DFT results

* Mg₂Cu₃Au₄ (space group C2/m): r²SCAN mean Bader charge (Mg) 1.63 e, mean Bader charge (Cu) 0.05 e, mean Bader charge (Au) -0.85 e
* VPdGa2 (space group P4/mmm): r²SCAN mean Bader charge (V) 0.65 e, mean Bader charge (Pd) -0.52 e, mean Bader charge (Ga) -0.07 e
* VNiIrGa (space group I-4m2): r²SCAN mean Bader charge (V) 1.20 e, mean Bader charge (Ni) -0.20 e, mean Bader charge (Ir) -1.38 e, mean Bader charge (Ga) 0.38 e
* Y₄C₂F (space group Imma): r²SCAN mean Bader charge (C) -2.38 e, mean Bader charge (F) -0.94 e
* Sr₇ZrSi₆O₂₁ (space group R3̄): r²SCAN mean Bader charge (Sr) 1.67 e, mean Bader charge (Zr) 2.77 e, mean Bader charge (Si) 3.31 e, mean Bader charge (O) -1.63 e
* Sr2Ni3IrSn4 (space group P-4m2): r²SCAN mean Bader charge (Sr) 1.39 e, mean Bader charge (Ni) -0.52 e, mean Bader charge (Ir) -1.21 e, mean Bader charge (Sn) 0.00 e
* SrSn₂P₂ (space group R3̄m): r2SCAN+rVV10 mean Bader charge (Sr) 1.41 e, mean Bader charge (Sn) 0.62 e, mean Bader charge (P) -1.33 e
* CaFeSi₃ (space group I4mm): r²SCAN mean Bader charge (Ca) 1.35 e, mean Bader charge (Fe) -0.73 e, mean Bader charge (Si) -0.21 e
* Rb₄La₃BiS₈ (space group R3̄m): r2SCAN+rVV10 mean Bader charge (Rb) 0.80 e, mean Bader charge (La) 1.92 e, mean Bader charge (Bi) 1.38 e, mean Bader charge (S) -1.29 e
* Rh₂PtIn (space group I4/mmm): r²SCAN mean Bader charge (Rh) -0.18 e, mean Bader charge (Pt) -0.51 e, mean Bader charge (In) 0.88 e
* W₃MoTe₂Se₂S₄ (space group P3m1): r2SCAN+rVV10 mean Bader charge (W) 1.10 e, mean Bader charge (Mo) 1.35 e, mean Bader charge (Te) -0.29 e, mean Bader charge (Se) -0.58 e, mean Bader charge (S) -0.73 e
* RbOsOCl₄ (space group C2/m): r2SCAN+rVV10 mean Bader charge (Rb) 0.86 e, mean Bader charge (Os) 1.98 e, mean Bader charge (O) -0.91 e, mean Bader charge (Cl) -0.48 e